Computed values

Pd5SnSi (P4/mmm) | GGA-PBEsol | phonon-limited resistivity at 300 K along the best direction 10.18 μΩ cm | ratio of the highest to the lowest resistivity by direction 1.37 | phonon-limited resistivity at 77 K by Ziman's formula 2.29 μΩ cm | rise of the phonon-limited resistivity with temperature at 300 K 0.36 % per K | Drude lifetime of the electrons at 300 K 35.5 fs | plasma energy in PBEsol 3.33 eV
barium imide (#62) | r2SCAN+rVV10 | change of the mean refractive index with pressure 40.88 10⁻³ per GPa | largest acousto-optic figure of merit for longitudinal sound 207.36 10⁻¹⁵ s³/kg | largest Brillouin figure n⁷p²/ρv 380 10⁻⁹ m² s/kg
Sr2GeTeSe3 (Ama2) | r2SCAN meta-GGA | density 4.55 g/cm³ | energy above competing phases 34 meV/atom | cohesive energy 3.89 eV/atom
r-BN (R3m), wavelength: 1550 | at 1550 nm, r2SCAN carried to HSE06's gap by Miller's rule | largest phase-matched effective d at 1550 nm 10.61 pm/V | phase-matched d²/n³ at 1550 nm 14.039 pm²/V² | powder's d at 1550 nm 7.82 pm/V | d for like polarisations at 1550 nm in the best direction 11.29 pm/V